Simulation summary

Crystal  Case  Method  Work function Φ [eV]
YbSn3  (111) film, about 11 Å thick, with Pb for the outermost Sn  MVS  3.64